DFT results

At the RPBE level, platinum grain boundary diffusion in fcc copper at the Σ9 (221)[1-10] symmetric tilt GB (remark: the same calculation in r2SCAN missed its lab check; may depend on the cell's width) shows an activation energy difference relative to bulk diffusion, along the easiest direction of -1.12 eV and an activation energy in the easiest direction minus the bulk value, plus the segregation energy of -1.18 eV. At the RPBE level, Mo self-diffusion along the Σ3 (112)[1-10] symmetric tilt grain boundary in bcc Mo (remark: the same calculation in r2SCAN missed its lab check; may depend on the cell's width) shows an activation energy difference relative to bulk diffusion, along the easiest direction of -0.49 eV. According to r²SCAN, nickel grain boundary diffusion in fcc silver at the Σ9 (221)[1-10] symmetric tilt GB (remark: this method missed its lab check; may depend on the cell's width) has an activation energy difference relative to bulk diffusion, along the easiest direction of -0.93 eV and an activation energy in the easiest direction minus the bulk value, plus the segregation energy of -0.99 eV. At the RPBE level, silver grain boundary diffusion in fcc gold at the Σ9 (221)[1-10] symmetric tilt GB (remark: the same calculation in r2SCAN missed its lab check; may depend on the cell's width) shows an activation energy difference relative to bulk diffusion, along the easiest direction of -0.08 eV and an activation energy in the easiest direction minus the bulk value, plus the segregation energy of -0.11 eV. At the PBEsol level, Al self-diffusion along the Σ11 (332)[1-10] symmetric tilt grain boundary in fcc Al (remark: the same calculation in r2SCAN missed its lab check; may depend on the cell's width) shows an activation energy difference relative to bulk diffusion, along the easiest direction of -0.58 eV. At the RPBE level, Ru self-diffusion along the Σ7 (21-30)[0001] symmetric tilt grain boundary in hcp Ru (remark: the same calculation in r2SCAN missed its lab check; may depend on the cell's width) shows an activation energy difference relative to bulk diffusion, along the easiest direction of -2.92 eV.